First-principles data

At the PBEsol level, V$_{\mathrm{Bi}}^{0}$ in cubic Ca$_2$BiO$_4$ [Fd-3m, no. 227] (56-atom supercell, referenced to the pure elements) shows a defect formation enthalpy ΔH$_f$ of 6.39 eV.
At the PET-OMAD-S (machine-learned potential) level, a neutral In interstitial in In3Ga3AlSb7 [P1] (28-atom cell, from the pure elements) shows a defect formation enthalpy ΔH$_f$ of 1.17 eV.
According to PBEsol, V$_{\mathrm{Ni}}^{0}$ in tetragonal BaCa$_2$LaNi [P4/mmm, no. 123] (30-atom supercell, referenced to the pure elements) has a defect formation enthalpy ΔH$_f$ of 0.54 eV.
At the MACE-MPA-0 (machine-learned potential) level, V$_{\mathrm{Ta}}^{0}$ (next to 12 Co and 4 Ta) in trigonal Ta$_3$WCo$_8$ [P3m1, no. 156] (36-atom supercell, referenced to the pure elements) shows a defect formation enthalpy ΔH$_f$ of 3.14 eV.
At the PBEsol level, a neutral Y vacancy in La3Y2ScTe6 [C2/m] (36-atom cell, from the pure elements) shows a defect formation enthalpy ΔH$_f$ of 1.17 eV.
According to r²SCAN+D3(BJ), Ga$_{\mathrm{i}}^{0}$ in tetragonal In$_3$GaN$_4$ [I-42m, no. 121] (32-atom supercell, referenced to the pure elements) has a defect formation enthalpy ΔH$_f$ of 5.65 eV.
According to SevenNet-0 (machine-learned potential), V$_{\mathrm{Hf}}^{0}$ (site 1 of 2) in trigonal Hf$_2$Sn$_2$S$_7$Se [P3m1, no. 156] (36-atom supercell, referenced to the pure elements) (remark: doubtful: it includes the strain energy of another functional's geometry) has a defect formation enthalpy ΔH$_f$ of 6.55 eV.
At the PBEsol level, V$_{\mathrm{Cs}}^{0}$ in tetragonal Cs$_2$ZnF$_5$ [P4/mmm, no. 123] (32-atom supercell, referenced to the pure elements) shows a defect formation enthalpy ΔH$_f$ of 6.40 eV.
At the r²SCAN level, a neutral Fe-on-Hf antisite (site 1 of 2) in Hf3FePt12 [P4/mmm] (32-atom cell, from the pure elements) shows a defect formation enthalpy ΔH$_f$ of 3.50 eV.
According to PBEsol, Al$_{\mathrm{Fe}}^{0}$ (site 2 of 4) in trigonal Ti$_3$Fe$_8$Al [P3m1, no. 156] (36-atom supercell, referenced to the pure elements) (remark: doubtful) has a defect formation enthalpy ΔH$_f$ of 0.09 eV.
According to LDA, Li$_{\mathrm{i}}^{0}$ in monoclinic SnGe$_3$S$_2$Se$_2$ [Cm, no. 8] (32-atom supercell, referenced to the pure elements) (remark: doubtful: it includes the strain energy of another functional's geometry) has a defect formation enthalpy ΔH$_f$ of -0.61 eV.
According to PET-OMat-S (machine-learned potential), a neutral As vacancy (site 2 of 3) in La2RuPt3As4 [P-4m2] (30-atom cell, from the pure elements) has a defect formation enthalpy ΔH$_f$ of 0.51 eV.
According to HSE06, V$_{\mathrm{Ag}}^{0}$ in tetragonal AgGaAl$_5$ [P4/mmm, no. 123] (28-atom supercell, referenced to the pure elements) (remark: doubtful: it includes the strain energy of another functional's geometry) has a defect formation enthalpy ΔH$_f$ of 0.79 eV.
According to WC, O$_{\mathrm{i}}^{0}$ in trigonal Ba$_3$ScTa$_2$O$_9$ [P-3m1, no. 164] (30-atom supercell, referenced to the pure elements) (remark: doubtful: it includes the strain energy of another functional's geometry) has a defect formation enthalpy ΔH$_f$ of -1.02 eV.
According to PBEsol, a neutral Ta-on-Ni antisite in TaNiGe [P-62m] (27-atom cell, from the pure elements) has a defect formation enthalpy ΔH$_f$ of 0.54 eV.
According to vdW-DF2, Au$_{\mathrm{Bi}}^{0}$ in tetragonal YAuBi$_2$ [P4/mmm, no. 123] (32-atom supercell, referenced to the pure elements) (remark: doubtful: it includes the strain energy of another functional's geometry) has a defect formation enthalpy ΔH$_f$ of -0.91 eV.